## ordered Mg0.5Cd0.5Te in Cm, point defect Va_Mg, Wyckoff position 2a (0.25, 0, 0.75)
r²SCAN+rVV10 with HSE06 band edges results
remark: further charges may be stable
unpaired electrons (charge +2): 0.00
unpaired electrons (charge -1): 1
unpaired electrons (charge -2): 0.00